Calculated properties

1. a 4-atom Cu cluster on bare WC(0001), ending in W, unreacted with the surface: RPBE (remark: the same calculation in r2SCAN+rVV10 missed its lab check) energy of the heaped or upright form less the flat-lying form 0.69 eV
2. single gas-phase pair of neutral P and Zn atoms, energies in the center-of-mass system, classical scattering by the repulsive branch of the lowest state identified: scalar-relativistic LDA (remark: not checked against measurements) momentum-transfer cross section (at 100 eV) 2.99 Å², momentum-transfer cross section (at 300 eV) 1.78 Å², momentum-transfer cross section (at 1000 eV) 0.927 Å², momentum-transfer cross section (at 3000 eV) 0.434 Å²